Simulation summary

PtAuBi2(11-20) (No. 166), 6.0 Å film by r²SCAN => average nearest-neighbor distance 2.795 Å, separation of the film's two opposite outermost atomic planes 4.028 Å, shortest nearest-neighbor distance 2.735 Å
Mn2Ni3Cu3 (No. 155) by r²SCAN => lattice constant a 6.763 Å, unit-cell parameter c 7.285 Å, mass per unit volume 8.229 g/cm^3, average nearest-neighbor distance 2.380 Å, average distance from Mn to its 12 nearest neighbors 2.590 Å
LaAg2Zn, (11-20)-oriented film, about 11 Å thick (on the ordered crystal's own axes), with Cu for the outermost Ag by r²SCAN => vacuum work function 3.4 eV
strontium metasilicate(010) (No. 33), 11.3 Å film by GGA-PBEsol => surface energy σ 0.6 J m⁻²
Li3PS4 (I-42m) by r²SCAN => mean atomic volume 19 A^3/atom
thallium triiodide(001) (No. 62), 14.4 Å film by r²SCAN => surface energy σ 0.1 J m⁻²
TaAsTe (Immm), (100) surface, 5.4 Å film by HSE (remark: doubtful: it includes the strain energy of another functional's geometry) => surface energy σ 1.1 J m⁻²
BaSeS (No. 63), isolated sheet, 1 layer by rVV10 => IP 4.9 eV